Calculated properties

formula	symmetry	system	theory	remark	harmonic wavenumber [cm-1]
otherwise hydrogen-covered silicon (111) face	-	band of the symmetric Ge-H stretch of GeH3 bonded to Si (one mode per cell) at the reacting site after the step GeH4(g) → GeH3* + H* (at two neighbouring top atoms (bare Si and bare Si)), simulation cell of 1.2 nm²	DFT (PBEsol)	the product may have lower forms	2064
α-quartz SiO2	P3221	interstitial C, charge 0, C1 symmetry, local vibrational mode: the 2nd highest of 2, an asymmetric Si-C-Si stretch, in a phonon gap	PBEsol at r2SCAN's lattice	its lab check passed, but had no case like this	991